Calculated properties

| formula | symmetry | case | functional | remark | result | lab value |
|---|---|---|---|---|---|---|
| Ga2MgO4 | R-3 | - | HSE06 | - | calculated smallest direct gap 4.63 eV; calculated band gap with SOC 4.63 eV; ρ 4.09 g cm⁻³; formation energy ΔEcp relative to the most competing phases 23 meV atom⁻¹ | Ga2MgO4 (spinel, Fd-3m): density = 5.298 g/cm³ (X-ray density) |
| HfNa2GeO5 | Cmc2_1 | start: r²SCAN | G₀W₀@r²SCAN | - | smallest direct quasiparticle gap from G0W0 on top of r2SCAN 6.01 eV; minimum direct gap minus fundamental gap from G0W0 on top of r2SCAN 0.03 eV | - |
| Zn12La2Ba2Na | I4/mmm | - | r²SCAN+rVV10 | - | calculated band gap 0.0 eV | - |
| Sm2Th2UO10 | R-3m | (0001) surface, on: anion | r2SCAN | - | anion-site hydrogen adsorption energy ΔE_ads -1.00 eV | - |
| BiNi4Ta(001) | P4/nmm | spin polarisation off | r2SCAN | - | work function Φ 3.9 eV | - |
| LaBiO4 | P2/c | (11-1) surface | r²SCAN+rVV10 | about 0.3 eV less on a face of like energy | ionization potential (semilocal DFT) 7.12 eV; depth of the conduction band minimum below the vacuum level in semilocal DFT 5.51 eV | - |
| Ta24Li5Se49 | Cm | - | r²SCAN+rVV10 | - | average volume per atom 22 Å³/atom | - |
| WZnLi4O6 | C2/m | - | HSE06 | - | calculated band gap 4.0 eV | - |